Computed values

We ran r2SCAN+rVV10 on ReAlGe [P4/nmm, no. 129] and found that its formation energy from the elements is -0.24 eV atom⁻¹.

We ran a learned potential, harmonic, on a structure that the potential relaxed and DFT didn't on RuBe2Zn [Fm-3m, no. 225] and found that its lowest zone-center optical phonon frequency (MLIP, imaginary shown as negative) is 195 1/cm, its maximum phonon frequency at Γ from a machine-learned interatomic potential (no NAC) is 443 1/cm, its MLIP-predicted frequency of the softest cell-doubling mode (negative for an unstable mode) is 76 1/cm, its frequency of the most unstable phonon mode with a machine-learned interatomic potential (negative, or 0 if all modes are stable) is 0 1/cm, its upper limit of the phonon spectrum predicted by an ML potential is 474 1/cm and its MLIP-predicted mean phonon wavenumber is 288 1/cm.

We ran time-dependent LDA on Li3PCl6 [R3, no. 146] and found that its TDDFT principal electron energy-loss peak position is 20.0 eV.

We ran DFT (r2SCAN) on LiPdAs [F-43m] and found that its formation energy from the elements is -0.48 eV atom⁻¹.

When Ba2TiSiO6 [Cm] is calculated with r2SCAN+rVV10, the signed distance to the hull of all other phases (positive above) is 100 meV per atom.

We ran DFT (r2SCAN) on Lu3Al2F15 [R-3c, no. 167] and found that its density is 4.87 g/cm3, its signed distance to the hull of all other phases (positive above) is 42 meV per atom and its crystal binding energy relative to isolated atoms is 5.81 eV atom⁻¹.

When Cs2RbInF6 [Fm-3m, no. 225] is calculated with DFT (r2SCAN), the optical permittivity ε_opt is 2.17, the minimum optical phonon frequency at q = 0 is -52 1/cm and the maximum zone-center phonon frequency with LO-TO splitting is 507 1/cm.

We ran r2SCAN+rVV10 on K6CdTe4 [P6_3mc, no. 186] and found that its density is 3.29 g/cm3, its signed distance to the hull of all other phases (positive above) is -29 meV per atom and its crystal binding energy relative to isolated atoms is 2.69 eV atom⁻¹.

When ThAu2 [P6/mmm, no. 191] is calculated with DFT (r2SCAN), the room-temperature resistivity is 21.6 μΩ cm.

When CaAsS3 [P2_1/c, no. 14] is calculated with hybrid DFT (HSE06), the calculated band-gap energy is 3.19 eV.

We ran DFT (r2SCAN) on NaLi(NO3)2 [Pc, no. 7] and found that its magnetization M is 0.00 μB per atom.

When BiThTe [I4/mmm, no. 139] is calculated with DFT (PBEsol), the density is 10.47 g/cm3 and the electronic DOS g(E_F) is 0.53 per eV per atom.